DFT results

HfTi3O8 (C2/m), -0.75% uniaxial strain along [001] by optB86b-vdW => hole mass (harmonic mean over directions) 2.890 m_e
MgCdAl4O8 (F-43m), -3% biaxial strain in the (001) plane by PBE => volume 10.1 Å³ per atom
GaIn2Se3 (C2/m, No. 12), biaxially strained by -1.5% in the (001) plane by PBE+D3(BJ) => longest distance from In to its first shell of neighbours 2.731 Å, strain normal to the (001) plane 3.348 %
zinc tin nitride (P-6m2, No. 187) by LAK (remark: doubtful) => mean Fermi velocity 2.905 10⁵ m/s